Task: estimate the rev-vdW-DF2 result for a 4-atom Au cluster on bare Si(100), with buckled dimers (p(2×2)) (lowest form found, unreacted with the surface) (remark: the same calculation in r2SCAN+rVV10 missed its lab check; rests on an intact structure that is metastable against reacting with the surface).
Answer: formation energy per atom relative to the bulk metal 0.01 eV, per-atom atomization energy of the supported cluster, to free atoms and the bare surface 3.36 eV and energy cost of dividing into two surface-bound clusters with 2 and 2 atoms -0.10 eV